ThNi2Si2(1 1 2) [I4/mmm], spin polarization neglected by DFT-PBEsol → surface energy 1.9 J/m²
BaCa2MgCd5AsP5 [P3m1] by DFT-r2SCAN → magnetic moment 0.0 μB per atom
Au4SiSe4 [I-42m] by r2SCAN+rVV10 → density 8.80 g/cm³, energy above competing phases 67 meV/atom, cohesive energy 3.57 eV/atom
SiF4(0 0 1) [I4/mmm] by r2SCAN+rVV10 → surface energy 0.2 J/m²
Sr7LaPt2 [C2], compare: mixture by LDA against the same mixture relaxed again → energy in LDA above the mixture of its competing phases 42 meV per atom
ScSnS3 [R-3] by r2SCAN, without spin-orbit coupling, over all directions → electron effective mass 0.74 electron masses
Ge2As3P [Pmm2], temperature: 300 by derived from AMSET without the carriers' screening of phonons (r2SCAN's bands fitted to HSE06's, with spin-orbit coupling), and from the phonons' Boltzmann equation (r2SCAN+rVV10) → peak figure of merit with holes at 900 K for the lattice scaled from 300 K 0.97
Pt3Al5Ge [P3m1] by DFT-r2SCAN → volume 17 Å³ per atom
Mo2O3(PO4)2 [Fmm2] by r2SCAN+U → shear modulus 26 GPa, Young's modulus 70 GPa
BiInSnGeTe6 [P-3], temperature: 300 by r2SCAN+rVV10 → lattice thermal conductivity along c at 300 K by the Boltzmann equation in r2SCAN 0.61 W/(m K)
Bi2O2Te [I4/mmm], (112) surface by r2SCAN+rVV10 → surface energy 0.6 J/m²
Hf2TiTaAl3 [P6mm] by first-order quasi-harmonic phonons in HSE06 (with r2SCAN's k-mesh correction) → volume at 300 K with vibrations by HSE06 17.86 Å³ per atom, share of the positive part of the expansion at 300 K that modes with a negative Grüneisen parameter cancel, by HSE06 0.00 %